Relaxed structures from a DFT study of interstitial H in amorphous In-Sn-Zn oxide (In:Sn:Zn = 3:1:2)

They can include metastable forms and reference structures, such as a clean host or a free molecule. Learned potentials proposed many of the starting structures, and made any amorphous part.

A periodic cell (HIn30O85Sn10Zn20, charge +1), relaxed in r2SCAN:
146
Lattice="12.2868 0 0 0 12.2868 0 0 0 12.2868" pbc="T T T"
O 3.492 3.761 0.096
In 8.277 4.365 0.075
In 6.824 7.956 0.234
O 10.535 8.416 0.236
O 8.781 0.878 0.268
O 3.725 9.441 0.423
O 4.268 12.235 0.39
In 2.208 11.278 0.505
O 1.745 1.238 0.603
O 6.602 3.214 0.678
Zn 3.63 1.784 0.888
O 10.448 5.217 0.852
O 7.842 6.247 0.946
O 6.958 9.986 0.946
Zn 9.67 6.977 1.189
Zn 11.105 10.187 1.222
Zn 5.139 10.702 1.264
Sn 3.562 7.633 1.445
O 1.429 7.812 1.476
O 11.047 2.185 1.64
Zn 4.266 4.48 1.663
O 5.569 7.572 1.798
O 9.461 11.057 1.792
Zn 0.705 2.149 1.965
In 9.306 1.006 2.37
O 4.541 2.515 2.432
O 8.658 3.416 2.385
Sn 10.631 4.092 2.499
O 3.202 5.893 2.518
O 1.786 11.026 2.534
O 0.439 4.233 2.611
Zn 1.214 6.004 2.636
O 7.156 1.033 2.684
Sn 6.622 3.006 2.717
O 8.677 8.01 2.817
In 7.851 9.95 2.844
O 5.77 4.858 2.945
O 11.695 9.442 2.855
In 7.077 6.495 3.099
Sn 1.374 9.119 3.242
O 5.735 10.608 3.157
O 3.299 8.498 3.251
O 10.245 5.891 3.59
O 1.581 1.761 3.721
In 10.73 7.876 3.81
O 0.635 7.292 4.054
Zn 4.864 9.151 4.097
In 6.199 0.091 4.274
O 10.039 0.699 4.271
In 3.745 2.354 4.369
O 10.815 3.417 4.382
In 4.093 5.829 4.535
In 1.755 12.083 4.455
O 2.825 4.139 4.623
O 5.661 7.316 4.593
O 8.076 11.013 4.578
O 4.018 0.327 4.668
In 0.75 3.531 4.741
O 6.112 2.65 4.751
O 7.728 5.335 5.048
O 1.845 10.005 5.002
In 10.186 11.142 5.151
O 10.998 9.171 5.399
In 9.992 4.992 5.546
Zn 10.294 1.985 5.673
O 12.191 11.716 5.739
O 8.205 8.473 5.758
O 4.929 9.849 5.899
Zn 0.893 6.778 5.961
O 0.058 5.044 6.092
O 2.925 6.735 6.222
Sn 6.848 3.878 6.28
In 6.953 6.965 6.301
O 6.266 12.138 6.318
O 12.226 2.372 6.362
O 5.079 5.11 6.385
In 7.216 10.215 6.465
O 8.923 3.331 6.581
O 2.199 0.486 6.659
In 0.659 9.875 6.704
In 4.006 11.599 6.677
O 9.86 6.371 7.049
In 9.936 8.445 7.067
O 9.484 10.572 7.062
In 4.027 8.424 7.157
O 2.596 3.486 7.349
O 0.17 7.974 7.34
Sn 0.255 0.63 7.395
O 10.51 0.908 7.648
O 2.731 9.991 7.637
Sn 3.385 5.263 7.737
O 6.186 8.438 7.707
O 6.203 2.835 7.816
O 7.23 5.547 7.846
Zn 6.434 0.895 7.924
In 0.451 3.886 7.918
Zn 3.078 1.841 8.247
O 4.517 0.406 8.4
Zn 9.697 2.549 8.397
O 0.245 11.151 8.513
O 7.301 10.941 8.569
O 4.128 6.987 8.685
In 9.288 11.804 8.708
O 0.903 1.888 8.84
O 1.592 5.549 8.813
In 9.122 5.567 8.833
O 8.74 8.261 8.844
O 10.785 4.122 8.868
O 8.224 1.339 9.023
Zn 0.749 7.364 9.118
Zn 1.965 10.407 9.366
In 5.887 5.813 9.483
Sn 6.813 9.226 9.467
Zn 7.114 2.893 9.569
O 4.164 4.629 9.648
O 11.702 8.713 9.964
O 4.961 10.013 9.957
O 1.938 8.622 10.212
O 3.171 1.848 10.278
O 7.455 4.651 10.327
H 7.094 12.197 10.307
Sn 9.864 8.417 10.538
O 9.864 10.789 10.486
Zn 11.839 11.066 10.495
In 4.504 12.21 10.486
O 5.846 1.84 10.624
O 9.84 6.366 10.596
O 6.023 7.574 10.602
In 3.918 8.336 10.662
O 2.293 11.733 10.701
Sn 1.275 1.587 10.857
Zn 4.521 3.138 10.861
O 11.791 0.689 11.055
O 0.78 3.554 11.138
In 11.291 4.772 11.12
In 2.307 5.089 11.05
O 6.76 11.83 11.143
O 0.523 6.264 11.217
O 8.046 9.071 11.178
O 9.73 3.347 11.286
Zn 10.466 1.72 11.936
O 3.524 6.675 11.922
In 0.497 8.25 11.874
Zn 6.977 1.473 12.139
In 8.48 11.071 12.136
O 0.3 10.358 12.256

A periodic cell (HIn30O85Sn10Zn20, charge +1), relaxed in HSE06:
146
Lattice="12.2868 0 0 0 12.2868 0 0 0 12.2868" pbc="T T T"
O 3.505 3.783 0.09
In 6.813 7.976 0.212
O 10.517 8.385 0.228
O 8.789 0.873 0.302
O 3.713 9.437 0.418
O 4.265 12.226 0.381
In 2.2 11.28 0.497
O 1.755 1.25 0.599
O 6.747 3.266 0.727
Zn 3.643 1.784 0.871
O 10.355 5.157 0.873
O 7.823 6.279 0.912
O 6.965 9.987 0.922
Zn 9.656 6.961 1.218
Zn 11.096 10.159 1.213
Zn 5.135 10.684 1.25
Sn 3.549 7.643 1.445
O 1.431 7.826 1.471
O 11.05 2.186 1.663
Zn 4.282 4.492 1.668
O 5.555 7.581 1.766
O 9.451 11.04 1.769
Zn 0.711 2.154 1.97
In 9.274 1.034 2.406
O 4.574 2.532 2.402
Sn 10.625 4.064 2.526
O 3.216 5.908 2.534
O 1.758 11.035 2.519
O 8.706 3.274 2.634
O 0.429 4.239 2.62
Zn 1.22 6.008 2.628
O 7.112 1.022 2.69
Sn 6.662 3.018 2.749
O 8.654 8 2.833
O 11.692 9.414 2.843
In 7.865 9.951 2.815
O 5.798 4.863 2.941
In 7.033 6.531 3.068
O 5.746 10.575 3.143
O 3.285 8.533 3.227
Sn 1.366 9.13 3.224
O 10.247 5.893 3.581
O 1.588 1.761 3.73
In 10.748 7.863 3.816
O 0.641 7.304 4.044
Zn 4.845 9.149 4.105
In 6.181 0.046 4.249
O 10.032 0.682 4.283
In 3.772 2.34 4.323
O 10.864 3.454 4.42
In 1.747 12.088 4.453
O 2.858 4.109 4.624
In 4.093 5.805 4.558
O 5.634 7.302 4.576
O 8.074 10.983 4.564
O 4.014 0.323 4.659
O 6.095 2.688 4.755
In 0.774 3.533 4.76
O 1.818 10.024 4.979
O 7.714 5.342 5.062
In 10.174 11.139 5.163
O 10.948 9.162 5.387
In 9.932 4.993 5.52
Zn 10.319 1.994 5.655
O 8.15 8.46 5.786
O 12.182 11.711 5.756
Zn 0.909 6.78 5.947
O 4.921 9.841 5.913
O 0.136 5.032 6.114
O 2.947 6.73 6.237
Sn 6.843 3.886 6.277
In 6.895 6.954 6.292
O 6.254 12.126 6.288
O 12.237 2.358 6.374
O 5.093 5.139 6.416
In 7.198 10.211 6.451
O 8.913 3.334 6.57
O 2.194 0.469 6.662
In 0.672 9.899 6.701
In 4.003 11.601 6.677
O 9.922 6.373 7.019
In 9.883 8.446 7.042
O 9.476 10.569 7.056
In 4.015 8.428 7.173
O 0.222 8.005 7.304
Sn 0.253 0.626 7.405
O 2.595 3.516 7.387
O 2.739 10 7.633
O 10.518 0.889 7.678
O 6.16 8.406 7.727
O 6.202 2.837 7.794
Sn 3.375 5.284 7.768
O 7.262 5.562 7.836
Zn 6.431 0.898 7.883
In 0.46 3.888 7.921
Zn 3.062 1.835 8.245
O 4.526 0.399 8.401
Zn 9.699 2.535 8.383
O 7.301 10.896 8.532
O 0.256 11.153 8.523
O 4.106 7.005 8.698
In 9.269 11.787 8.7
O 0.915 1.878 8.84
In 9.158 5.58 8.788
O 8.756 8.229 8.841
O 10.789 4.123 8.851
O 1.589 5.563 8.865
O 8.199 1.316 8.998
Zn 0.769 7.393 9.072
In 5.904 5.839 9.444
Zn 1.968 10.411 9.371
Sn 6.803 9.218 9.46
Zn 7.083 2.874 9.556
O 4.196 4.658 9.629
O 11.687 8.626 9.969
O 4.973 10.006 9.985
O 1.936 8.619 10.214
H 7.132 0.015 10.319
O 3.176 1.841 10.278
O 7.438 4.646 10.281
Sn 9.854 8.376 10.543
O 9.864 10.794 10.474
Zn 11.827 11.11 10.513
In 4.519 12.219 10.491
O 9.809 6.324 10.597
O 6.021 7.572 10.593
O 5.845 1.865 10.686
In 3.912 8.337 10.669
O 2.302 11.737 10.709
Zn 4.5 3.163 10.828
Sn 1.286 1.594 10.858
O 11.809 0.716 11.077
O 0.789 3.548 11.124
In 11.295 4.753 11.127
In 2.291 5.102 11.082
O 8.045 9.072 11.148
O 6.793 11.86 11.11
O 9.741 3.342 11.264
O 0.508 6.217 11.352
O 3.507 6.691 11.928
In 0.492 8.235 11.861
Zn 10.467 1.729 11.976
In 8.48 11.082 12.119
Zn 7.002 1.511 12.182
In 8.293 4.455 12.242
O 0.296 10.339 12.239

A periodic cell (In30O85Sn10Zn20), relaxed in r2SCAN:
145
Lattice="12.2868 0 0 0 12.2868 0 0 0 12.2868" pbc="T T T"
O 3.523 3.812 0.093
In 8.238 4.348 0.11
O 8.81 0.913 0.245
In 6.833 7.909 0.197
O 10.539 8.489 0.217
O 3.804 9.471 0.381
O 4.107 0.036 0.482
In 2.213 11.334 0.526
O 1.673 1.323 0.612
O 6.571 3.171 0.668
Zn 3.568 1.867 0.919
O 10.651 5.364 0.91
O 7.906 6.265 0.927
O 7.092 9.783 1.052
Zn 5.365 10.872 1.063
Zn 9.709 7.035 1.177
Zn 11.102 10.226 1.22
Sn 3.586 7.686 1.417
O 1.446 7.863 1.459
O 11.008 2.242 1.663
Zn 4.277 4.536 1.665
O 5.569 7.458 1.742
O 9.459 11.082 1.792
Zn 0.675 2.208 1.996
In 9.369 0.938 2.342
O 8.608 3.701 2.318
O 4.545 2.564 2.451
Sn 10.633 4.161 2.508
O 3.201 5.945 2.506
O 0.46 4.255 2.637
Zn 1.222 6.036 2.625
O 1.751 11.072 2.55
Sn 6.633 3.048 2.715
O 7.263 1.121 2.752
O 11.705 9.457 2.847
O 8.747 7.984 2.862
In 7.913 9.929 2.914
O 5.774 4.89 2.956
In 7.119 6.496 3.083
O 5.8 10.712 3.092
O 3.332 8.562 3.221
Sn 1.393 9.157 3.237
O 1.595 1.796 3.735
O 10.319 5.914 3.664
In 10.768 7.899 3.835
Zn 4.9 9.262 4.027
O 0.674 7.328 4.053
In 6.231 0.137 4.284
O 10.102 0.708 4.259
In 3.763 2.4 4.39
O 10.816 3.435 4.376
In 4.124 5.885 4.505
In 1.782 12.114 4.466
O 2.848 4.192 4.63
O 5.694 7.379 4.556
O 8.109 11.057 4.607
O 4.047 0.373 4.679
In 0.769 3.567 4.746
O 6.124 2.691 4.755
O 1.865 10.022 5.005
O 7.747 5.367 5.055
In 10.211 11.184 5.204
O 11.022 9.209 5.423
In 10.029 5.014 5.577
Zn 10.32 2.003 5.659
O 12.22 11.741 5.748
O 8.222 8.522 5.756
O 4.942 9.903 5.858
Zn 0.922 6.808 5.962
O 0.081 5.075 6.102
O 2.954 6.773 6.191
Sn 6.871 3.904 6.283
In 6.966 7.003 6.279
O 6.289 12.194 6.343
O 12.247 2.412 6.367
O 5.114 5.16 6.368
In 7.231 10.269 6.483
O 2.217 0.513 6.647
O 8.947 3.357 6.565
In 0.693 9.906 6.72
In 4.039 11.651 6.689
O 9.888 6.41 7.067
In 4.044 8.466 7.117
In 9.942 8.483 7.073
O 9.481 10.612 7.104
O 2.641 3.505 7.34
O 0.216 7.999 7.349
Sn 0.283 0.666 7.395
O 10.532 0.926 7.624
O 2.764 10.033 7.635
Sn 3.417 5.294 7.708
O 6.202 8.503 7.673
O 6.232 2.86 7.817
O 7.26 5.595 7.845
In 0.482 3.918 7.932
Zn 6.447 0.897 8.024
Zn 3.123 1.885 8.29
O 4.515 0.428 8.438
Zn 9.745 2.595 8.363
O 0.278 11.193 8.514
O 4.158 7.017 8.643
O 7.289 11.02 8.609
In 9.272 11.87 8.749
O 0.936 1.928 8.834
O 1.632 5.58 8.781
O 8.744 8.305 8.834
O 10.802 4.165 8.869
In 9.144 5.619 8.857
O 8.298 1.432 9.023
Zn 0.769 7.402 9.134
Sn 6.809 9.268 9.446
Zn 2.016 10.486 9.368
In 5.9 5.833 9.463
Zn 7.162 2.929 9.576
O 4.188 4.649 9.638
O 4.974 10.055 9.929
O 11.705 8.808 9.956
O 1.953 8.69 10.197
O 3.185 1.918 10.306
O 7.471 4.69 10.34
Sn 9.863 8.511 10.531
O 9.849 10.84 10.517
Zn 11.843 11.111 10.491
O 5.886 1.847 10.565
O 9.868 6.451 10.598
O 6.023 7.596 10.566
In 4.6 12.245 10.559
In 3.929 8.392 10.661
O 2.304 11.803 10.707
Sn 1.287 1.632 10.86
Zn 4.575 3.159 10.879
O 11.785 0.75 11.009
In 2.341 5.125 11.012
O 0.797 3.623 11.104
O 0.557 6.353 11.128
O 8.011 9.13 11.133
In 11.32 4.866 11.16
O 9.777 3.453 11.364
O 6.443 11.813 11.766
Zn 10.458 1.762 11.907
O 3.515 6.713 11.893
In 0.51 8.318 11.86
In 8.372 11.106 12.131
Zn 6.906 1.395 12.173
O 0.31 10.419 12.264

A periodic cell (HIn30O85Sn10Zn20, charge -1), relaxed in r2SCAN:
146
Lattice="12.2868 0 0 0 12.2868 0 0 0 12.2868" pbc="T T T"
O 10.433 8.073 0.04
O 0.18 10.396 0.004
O 3.667 3.804 0.132
In 7.019 8.034 0.101
O 3.687 9.555 0.31
O 4.15 12.268 0.431
O 10.306 4.503 0.457
In 2.17 11.286 0.502
O 8.865 0.487 0.601
O 1.745 1.33 0.625
Zn 3.706 1.86 0.835
O 7.125 3.24 0.882
O 7.864 6.317 0.922
O 8.074 9.671 0.904
Zn 5.31 10.728 0.903
Zn 9.633 7.054 1.414
Sn 3.637 7.782 1.415
O 1.575 8.01 1.424
Zn 4.255 4.559 1.748
O 5.652 7.851 1.669
Zn 11.512 10.705 1.709
O 10.974 2.05 1.769
Zn 0.781 2.229 1.998
Zn 1.203 5.955 2.001
O 4.645 2.594 2.414
Sn 10.713 4.021 2.37
O 0.504 4.17 2.475
O 3.205 6.046 2.489
O 11.684 8.974 2.51
O 1.288 11.108 2.458
In 9.308 1.018 2.728
O 5.949 10.589 2.776
O 10.024 11.282 2.819
O 7.196 1.198 2.85
Sn 6.718 3.177 2.859
O 5.772 4.992 2.89
O 10.39 5.959 2.858
In 8.17 9.978 2.901
In 6.925 6.697 3.04
O 8.654 7.948 3.094
O 3.343 8.794 3.138
O 8.711 3.699 3.159
Sn 1.326 9.06 3.216
O 1.587 1.862 3.77
In 10.864 7.729 3.947
O 0.756 7.246 4.042
Zn 4.956 9.328 3.972
In 6.151 12.279 4.146
In 3.806 2.38 4.329
O 11 3.679 4.405
In 1.66 12.159 4.411
O 4.01 0.309 4.482
O 5.509 7.451 4.55
O 2.911 4.183 4.589
In 3.94 5.989 4.573
O 7.93 11.059 4.62
O 9.648 1.088 4.792
In 0.816 3.68 4.82
O 6.01 2.898 4.864
In 9.438 5.015 4.885
O 1.75 10.085 4.898
O 7.413 5.522 5.093
In 10.107 11.384 5.12
O 11.046 9.448 5.236
O 10.319 6.684 5.702
O 12.113 11.906 5.73
O 4.918 9.936 5.826
O 8.024 8.551 5.885
Zn 10.299 2.394 5.993
Zn 0.812 6.874 5.951
O 6.117 12.238 6.243
O 2.892 6.904 6.279
Sn 6.688 4.054 6.446
O 0.585 5.067 6.357
In 6.697 7.106 6.379
O 2.175 0.533 6.469
O 12.218 2.486 6.494
O 5.034 5.397 6.522
In 7.133 10.322 6.537
In 0.579 10.026 6.616
In 3.97 11.732 6.622
O 8.918 3.882 6.716
In 9.96 8.516 6.765
O 9.405 10.65 7.026
In 3.963 8.585 7.161
O 0.103 8.137 7.294
Sn 0.32 0.704 7.426
O 2.723 3.582 7.453
O 2.634 10.124 7.509
Zn 6.398 1 7.813
Sn 3.307 5.434 7.831
O 6.02 2.963 7.931
O 6.071 8.577 7.87
O 7.215 5.692 7.968
O 10.686 0.987 8.076
In 0.598 3.878 8.087
O 4.493 0.504 8.42
In 9.297 5.404 8.409
O 8.168 1.423 8.538
Zn 3.346 2.1 8.46
O 9.493 7.506 8.45
O 0.287 11.195 8.496
O 7.172 11.017 8.584
In 9.229 11.822 8.699
O 1.181 1.852 8.85
O 3.966 7.182 8.759
Zn 0.79 7.463 8.945
O 10.936 4.168 9.04
O 1.592 5.653 9.037
Zn 9.943 2.373 9.198
Zn 2.038 10.548 9.317
Zn 7.195 2.713 9.632
In 5.818 6.011 9.57
O 4.109 4.751 9.688
Sn 6.312 9.594 9.669
O 4.346 10.152 9.706
O 11.688 7.136 10.237
O 10.219 10.153 10.211
O 1.597 8.768 10.25
Sn 9.863 8.024 10.363
H 8.887 0.004 10.489
O 3.356 1.964 10.481
O 9.279 5.908 10.541
Zn 11.842 11.221 10.54
In 4.538 0.03 10.551
O 6.675 4.41 10.597
O 8.023 8.848 10.634
O 5.738 7.808 10.703
In 3.608 8.375 10.657
O 2.133 11.884 10.721
Sn 1.348 1.619 10.879
O 6.031 1.607 10.894
O 9.053 2.709 10.945
Zn 4.895 3.298 10.931
O 0.826 3.61 10.931
O 11.743 0.849 11.055
In 11.458 5.078 11.061
In 2.401 5.064 11.171
O 6.326 10.864 11.388
In 8.538 10.937 11.665
O 3.512 6.735 11.949
In 8.287 4.571 11.988
In 0.29 8.18 12.038
Zn 10.336 1.657 12.106
Zn 7.411 1.581 12.223
O 0.72 5.987 12.283

A periodic cell (HIn30O85Sn10Zn20, charge -1), relaxed in HSE06:
146
Lattice="12.2868 0 0 0 12.2868 0 0 0 12.2868" pbc="T T T"
O 10.455 8.057 0.041
O 0.192 10.383 0.006
O 3.673 3.81 0.122
In 7.014 8.035 0.093
O 3.668 9.548 0.317
O 10.314 4.483 0.45
O 4.14 12.263 0.404
In 2.164 11.289 0.492
O 8.863 0.463 0.59
O 1.742 1.344 0.621
Zn 3.701 1.86 0.828
O 7.179 3.227 0.896
O 7.868 6.329 0.899
O 8.092 9.648 0.901
Zn 5.293 10.723 0.892
Zn 9.617 7.085 1.434
Sn 3.624 7.78 1.416
O 1.564 7.993 1.437
O 5.639 7.843 1.647
Zn 4.273 4.563 1.739
Zn 11.528 10.689 1.718
O 10.94 2.064 1.788
Zn 0.756 2.222 1.999
Zn 1.216 5.928 1.969
O 4.665 2.595 2.402
Sn 10.697 4.038 2.374
O 0.485 4.165 2.479
O 3.215 6.046 2.494
O 11.699 8.98 2.547
O 1.303 11.11 2.453
In 9.313 0.971 2.708
O 10.428 5.985 2.845
O 5.947 10.592 2.774
O 10.017 11.257 2.817
O 7.221 1.219 2.896
Sn 6.744 3.188 2.861
O 5.803 4.988 2.86
In 8.166 9.965 2.893
In 6.901 6.707 3.027
O 8.62 7.94 3.103
O 3.338 8.803 3.124
O 8.705 3.785 3.169
Sn 1.337 9.068 3.218
O 1.578 1.858 3.772
In 10.908 7.723 3.969
Zn 4.943 9.326 3.978
O 0.776 7.284 4.08
In 6.158 12.268 4.141
In 3.832 2.389 4.306
O 10.992 3.708 4.405
In 1.645 12.17 4.425
O 4.025 0.335 4.494
O 5.489 7.433 4.543
O 2.918 4.17 4.585
In 3.927 5.981 4.588
O 7.927 11.039 4.61
O 9.672 1.07 4.761
In 0.814 3.668 4.811
O 6.019 2.937 4.857
In 9.422 5.045 4.883
O 1.734 10.109 4.891
O 7.402 5.541 5.113
In 10.099 11.375 5.126
O 11.026 9.444 5.261
O 10.299 6.702 5.694
O 12.102 11.899 5.742
O 4.909 9.931 5.835
Zn 10.305 2.418 5.925
O 7.99 8.552 5.92
Zn 0.84 6.866 5.975
O 6.117 12.227 6.231
O 0.583 5.05 6.335
O 2.916 6.89 6.295
Sn 6.698 4.077 6.439
In 6.668 7.107 6.386
O 2.161 0.513 6.476
O 12.206 2.472 6.493
O 5.038 5.4 6.541
In 7.12 10.327 6.538
In 0.583 10.027 6.617
In 3.966 11.729 6.617
O 8.911 3.911 6.705
In 9.921 8.523 6.761
O 9.384 10.659 7.025
In 3.957 8.585 7.18
O 0.151 8.143 7.296
Sn 0.303 0.696 7.432
O 2.721 3.598 7.466
O 2.648 10.126 7.509
Zn 6.388 1.029 7.777
Sn 3.318 5.435 7.85
O 6.049 2.985 7.915
O 6.043 8.566 7.883
O 7.224 5.716 7.982
O 10.696 0.954 8.126
In 0.595 3.881 8.066
O 4.487 0.507 8.404
In 9.303 5.418 8.414
O 8.16 1.417 8.522
Zn 3.302 2.08 8.45
O 9.552 7.504 8.456
O 0.298 11.19 8.488
O 7.17 10.983 8.582
In 9.198 11.83 8.69
O 1.163 1.854 8.847
O 3.95 7.184 8.768
O 10.939 4.174 9.029
O 1.597 5.64 9.029
Zn 0.795 7.46 8.957
Zn 9.948 2.374 9.189
Zn 2.033 10.542 9.319
Zn 7.197 2.711 9.628
In 5.83 6.011 9.574
O 4.121 4.768 9.691
Sn 6.31 9.582 9.675
O 4.355 10.158 9.734
O 10.209 10.141 10.242
O 11.696 7.136 10.251
O 1.611 8.763 10.262
Sn 9.874 8.018 10.376
In 4.521 0.043 10.535
O 3.34 1.96 10.473
O 9.3 5.902 10.538
H 8.873 12.283 10.487
O 6.684 4.418 10.604
O 8.021 8.809 10.621
Zn 11.829 11.224 10.551
O 5.735 7.802 10.7
In 3.613 8.375 10.666
O 2.119 11.892 10.722
Sn 1.341 1.624 10.879
O 6.019 1.605 10.886
O 9.043 2.703 10.935
Zn 4.893 3.3 10.918
O 0.83 3.609 10.937
O 11.753 0.851 11.082
In 11.465 5.079 11.061
In 2.405 5.059 11.165
O 6.347 10.828 11.393
In 8.537 10.913 11.656
In 8.296 4.577 11.986
O 3.495 6.743 11.954
In 0.302 8.173 12.037
Zn 10.326 1.661 12.108
Zn 7.426 1.588 12.198
O 0.734 5.978 12.266

A periodic cell (In30O85Sn10Zn20), relaxed in r2SCAN:
145
Lattice="12.2868 0 0 0 12.2868 0 0 0 12.2868" pbc="T T T"
O 3.7 3.751 0.142
In 6.997 8.041 0.117
O 3.682 9.53 0.312
O 10.354 4.136 0.351
O 4.142 12.225 0.392
In 2.147 11.269 0.487
O 8.873 0.432 0.573
O 1.734 1.29 0.6
Zn 3.721 1.816 0.847
O 7.156 3.135 0.921
O 7.939 6.311 0.855
Zn 5.27 10.688 0.935
O 8.26 9.453 1.014
Zn 9.636 7.223 1.363
Sn 3.626 7.74 1.421
O 1.573 8.041 1.385
O 5.658 7.793 1.687
Zn 11.502 10.686 1.71
Zn 4.175 4.503 1.802
O 10.948 2.002 1.891
Zn 0.791 2.185 1.995
Zn 1.029 5.993 2.036
O 4.659 2.533 2.428
O 0.54 4.092 2.446
Sn 10.736 4.066 2.351
O 10.872 6.094 2.383
O 1.28 11.084 2.44
O 3.157 6.025 2.485
O 11.685 8.958 2.493
In 9.348 0.926 2.795
O 5.984 10.54 2.78
O 10.007 11.209 2.845
O 7.271 1.208 2.94
Sn 6.717 3.162 2.888
O 5.747 4.945 2.883
In 6.945 6.596 3.036
In 8.169 9.84 2.999
O 8.665 4.012 3.091
O 8.701 7.788 3.142
O 3.349 8.777 3.128
Sn 1.332 9.049 3.198
O 1.603 1.811 3.76
In 10.912 7.62 3.891
O 0.805 7.225 4.028
Zn 4.971 9.259 3.975
In 6.168 12.238 4.16
In 3.789 2.331 4.337
O 10.982 3.732 4.342
In 1.657 12.117 4.397
O 4.025 0.258 4.473
O 5.525 7.382 4.545
O 2.908 4.148 4.567
In 3.898 5.978 4.566
O 7.932 10.996 4.653
In 0.789 3.645 4.776
O 9.668 1.035 4.867
O 5.984 2.852 4.888
O 1.746 10.054 4.897
In 9.38 4.86 5
In 10.11 11.3 5.144
O 7.37 5.416 5.193
O 11.037 9.355 5.216
O 10.306 6.586 5.596
O 12.11 11.846 5.738
O 4.896 9.873 5.827
Zn 0.836 6.853 5.942
O 8.012 8.477 5.883
Zn 10.214 2.201 6.277
O 0.57 5.047 6.311
O 2.887 6.893 6.296
O 6.111 12.159 6.252
O 2.179 0.498 6.44
O 12.227 2.459 6.441
In 6.681 7.041 6.413
Sn 6.583 3.994 6.503
O 5.001 5.383 6.558
In 0.553 9.981 6.608
In 7.126 10.25 6.567
In 3.955 11.676 6.598
In 9.958 8.384 6.731
O 8.909 3.749 6.788
O 9.418 10.539 7.045
In 3.957 8.563 7.185
O 0.069 8.096 7.292
Sn 0.351 0.689 7.393
O 2.744 3.577 7.432
O 2.602 10.089 7.55
Zn 6.344 0.924 7.835
Sn 3.312 5.431 7.854
O 6.093 8.562 7.881
O 10.677 1.054 7.994
O 5.95 2.894 7.99
In 0.627 3.859 8.023
O 7.197 5.598 8.013
O 4.443 0.455 8.39
Zn 3.419 2.121 8.423
In 9.281 5.157 8.419
O 9.505 7.287 8.398
O 8.101 1.326 8.507
O 0.212 11.206 8.514
O 7.172 10.998 8.618
In 9.187 11.877 8.591
O 1.172 1.85 8.832
O 3.973 7.183 8.791
Zn 0.786 7.413 8.928
O 1.599 5.631 9.017
O 11.024 4.076 9.1
Zn 1.925 10.522 9.323
Zn 10.355 2.202 9.536
In 5.831 5.946 9.619
Zn 7.269 2.62 9.657
O 4.111 4.728 9.699
Sn 6.387 9.552 9.696
O 4.429 10.168 9.769
O 11.676 7.023 10.2
O 1.588 8.733 10.249
O 9.935 11.038 10.336
O 3.385 1.944 10.444
Sn 9.776 7.645 10.351
In 4.478 0.009 10.509
O 9.264 5.696 10.546
O 6.665 4.325 10.639
O 8.171 8.81 10.592
Zn 11.809 11.451 10.59
O 5.807 7.781 10.691
In 3.63 8.39 10.655
O 2.053 11.887 10.704
O 6.029 1.494 10.891
Sn 1.391 1.658 10.86
O 8.972 2.593 10.902
Zn 4.927 3.24 10.941
O 11.659 1.156 10.956
O 0.941 3.624 10.962
In 11.562 4.976 11.087
In 2.469 5.071 11.202
O 6.463 10.646 11.535
O 3.568 6.736 11.932
In 8.58 10.86 11.854
In 8.271 4.477 12.043
In 0.294 8.182 11.995
Zn 7.388 1.491 12.226
O 10.45 8.159 12.181
O 0.113 10.464 12.243
Zn 10.312 1.824 12.259
O 0.741 5.998 12.269
